trigonal yttrium indium nitride (Y₉In₃N₂) (P3̄m1, No. 164), (0001) face, top layer Y₃In, then N, Y₃In and N by r2SCAN meta-GGA → surface relaxation Δz of the outer Y atoms (relative to the slab center, outward positive) 0.04 Å, surface relaxation Δz of the outer In atoms (relative to the slab center, outward positive) -0.09 Å
ScTiSbO6 (P-31c), W on Sb's site by r2SCAN with HSE06 band edges → acceptor ionization energy (0/−1) 3.76 eV, (0/−1) defect level below the bottom of the conduction band 0.68 eV
m-HfO₂, Pd interstitial (Pdᵢ) by DD-RSH-CAM → (+4/+3) defect level above the top of the valence band 0.46 eV, (+4/+3) defect level below the bottom of the conduction band 6.41 eV, (+3/+2) defect level above the top of the valence band 0.74 eV, (+3/+2) defect level below the bottom of the conduction band 6.12 eV, (+2/+1) defect level above the top of the valence band 3.53 eV, (+2/+1) defect level below the bottom of the conduction band 3.34 eV
hexagonal zirconium iron germanide (ZrFe₆Ge₆) (P6/mmm, No. 191), (0001) face, top layer a half layer of Ge, then Ge by r2SCAN meta-GGA → on-site magnetic moment μ of the outermost Fe atoms 2.74 Bohr magnetons